Computed values

Rb₂ZrF₄Cl₂ (C2/m)
functional: r²SCAN
volume per atom: 23 A^3/atom

ordered Cs₀.₅Rb₁.₅TlAgTe₂ (Pm)
functional: r²SCAN
frequency of the lowest Γ-point optical mode (negative values denote imaginary frequencies): 21.06 1/cm

Ir₃Al₅ intermetallic (P2/m)
functional: MS-PBEl
electronic DOS in a window of about ±0.2 eV centered on the Fermi energy: 0.345 states/eV per atom

SrCdAsI (R-3m)
functional: r²SCAN+rVV10
remark: doubtful: it includes the strain energy of another functional's geometry
formation energy: -1.3 eV atom⁻¹